DFT results

| Crystal | Space group | Theory | Result |
|---|---|---|---|
| ScIrCoIn | No. 216 | r2SCAN | density of states within about 0.4 eV of the Fermi level 0.376 states/eV per atom |
| Hf6AgSb2 | No. 189 | PBEsol | energy of formation -0.34 eV per atom |